Calculated properties

Calculations on the boron interstitial in HfZrO4 [Cmmm, #65] with DFT-HSE06 (remark: a lower state may be missing; an unsure finite-size correction; the carriers may be the host's own; a charge may not be stable; the host's gap may be too narrow; this method missed its lab check) yield a transition level below conduction band (-3/-5) of 0.34 eV.

Calculations on interstitial H in a non-crystalline In-Sn-Zn mixed oxide (In:Sn:Zn = 1:1:1 by moles of metal) (simulation cell of 150 atoms, sample ID 6) with DFT-HSE06 (remark: a learned potential made the glass; not checked against measurements; the RPA puts such levels lower in energy) yield a transition level below conduction band (+1/-1, between each charge's most stable site, counting only the hydride at -1) of -1.37 eV and a transition level below conduction band (+1/-1, between each charge's most stable site) of -0.86 eV.